r²SCAN gives a Zn atom (bonded to 4 O; to 5 O without the defect; 2.71 Å from the defect) at an O vacancy holding one H (charge -1; as H on metal; the missing O was bonded to 4 Zn; nearest metals Zn at 1.7 Å, Zn at 2.0 Å, Zn at 2.3 Å, Zn at 2.7 Å and Zn at 3.3 Å) in a-Ga-Zn-O (cation ratio Ga:Zn = 1:2) (remark: such values missed their lab check; a learned potential made the glass; it may ionize in a larger cell; metals trap two of the electrons, and in HSE06 such forms are almost never as stable as charge +1; includes a lasting rearrangement of the glass) a C_Q (e²qQ/h) of ⁶⁷Zn of 26.9 MHz and an EFG tensor asymmetry of 0.28.
HSE06 on r2SCAN geometries predicts that a Zn atom (bonded to 4 O; 3.09 Å from the defect) at an O vacancy holding one H (charge -1; as H on metal; the missing O was bonded to 4 Zn; nearest metals Zn at 1.6 Å, Zn at 1.8 Å, Zn at 2.1 Å, Zn at 2.3 Å and Zn at 3.1 Å) in a-Ga-Zn-O (cation ratio Ga:Zn = 1:5) (remark: such values missed their lab check; a learned potential made the glass; it may ionize in a larger cell; metals trap two of the electrons, and in HSE06 such forms are almost never as stable as charge +1) has a C_Q (e²qQ/h) of ⁶⁷Zn of -20.4 MHz.